Calculated properties

Q: What does r2SCAN meta-GGA give for hydrogen interstitial (H_i) in a-InGaZnO4 quenched at a rate of 3 K/ps (charge -1, H coordinated by Ga at 1.80 Å and In at 1.94 Å, nearest-neighbour O of H at 2.44 Å) (remark: a learned potential made the glass; this method's wavenumbers just missed their lab check)?
A: The highest hydrogen mode frequency, harmonic is 1258 cm⁻¹ and the Bader atomic charge of H is -0.47 e.

Q: What does r2SCAN+rVV10 give for H2S adsorbed on α-quartz SiO2(10-10) with 7.6 vicinal silanols per nm² (associative (non-dissociative) adsorption at 0.76 nm⁻²)?
A: The adsorbate net charge from Bader analysis is 0.06 e and the VL shift upon adsorption is -0.09 eV.

Q: What does r2SCAN ΔSCF on r2SCAN+rVV10 geometries give for an O atom (in C2H3O2; bonded to C; accepting 3 H bonds from O) of reacted acetic acid (split into C2H3O2 (on Hf) and H (on O)) on (-111)-oriented monoclinic HfO2 with a hydroxylated surface holding 2.3 terminal OH, 2.3 bridged OH and 2.3 H2O per square nanometre (areal coverage of 0.76 per square nanometer) (remark: its lab check passed, but had no case like this; other products may be lower)?
A: The O 1s core-level binding energy (CLBE, from the surface's pre-adsorption vacuum level, aligned to one measured peak) is 536.67 eV, the ΔE_B(O 1s) relative to the substrate line is 1.94 eV, the initial-state contribution to the O 1s core-level shift relative to the substrate peak is 0.78 eV and the final-state contribution to the O 1s core-level shift relative to the substrate peak is 1.16 eV.

Task: estimate the r2SCAN on r2SCAN+rVV10 geometries result for the reaction Si-N + H2 → Si-H + H-N of one molecule with one Si-N bond in amorphous Si3N4 (lowest found in a search over such bonds) (remark: barely checked against measurements; a learned potential made the glass; probably about 0.2 eV too low, to judge by coupled cluster on molecules).
Answer: TS energy (relative to the isolated molecule and bare glass) 1.61 eV

Q: What does transition-state theory on r2SCAN+rVV10 (no better than guessing on published processes) give for the initial uptake of methoxo(methyl)bis(methylcyclopentadienyl)hafnium after the inhibitor 3-hexyne (100 Pa; a layer with a one-molecule gap in each cell wherever it stays) on bare W(110) versus amorphous SiO2 with 4.1 OH per nm² (precursor at 10 Pa) (remark: this method missed its lab check on sticking probabilities; first steps on ideal surfaces, not a film's selectivity; one patch of a glass that a learned potential made; the reference surface relaxed to a lower form; the slab has a lower form; this approach missed its lab check on selectivity; uptake on W(110) is rough)?
A: The log10 of the relative uptake rate on W(110) versus SiO2 at 150 °C is -7.5, the log10 of the relative uptake rate on W(110) versus SiO2 at 250 °C is -6.9 and the log10 of the relative uptake rate on W(110) versus SiO2 at 350 °C is -5.9.

Task: estimate the transition-state theory on rev-vdW-DF2//r2SCAN+rVV10 result for the reaction Hf(NMe2)4 → C8H23HfN4* + H* (by C-H scission; Hf(NMe2)4 = tetrakis(dimethylamido)hafnium) at a full inhibitor layer of C6H6 (bound by C6H6 → C6H6*; 2.5 per nm²), less one molecule per cell, on bare (0001) face of ruthenium (cell footprint 1.57 nm², gas pressure set to 10 Pa) (remark: not checked against measurements; an unconfirmed saddle; assumes that the H is carried off; no path to this product was searched; the inhibitors move aside, over an unknown barrier; with estimated vibrations).
Answer: base-10 logarithm of the per-site net rate in s⁻¹ at 150 °C, assuming no competing reactions -3.9, base-10 logarithm of the per-site net rate in s⁻¹ at 250 °C, assuming no competing reactions -4.4 and base-10 logarithm of the per-site net rate in s⁻¹ at 350 °C, assuming no competing reactions -4.8

Task: estimate the r2SCAN+rVV10 result for the etch step (*O)(*Si)(*SiH)SiH + HCl(g) → (*O)(*SiH)SiHCl + *SiH (HCl breaking the Si-Si back bond; O inserted in one of its back bonds) on (100) silicon with a 2×1 dimer reconstruction and every dimer atom singly H-terminated (1.18 nm² supercell) (remark: not checked against measurements).
Answer: reactant adsorption energy (negative if bound) -0.17 eV and reaction energy from separated reactants to product -0.93 eV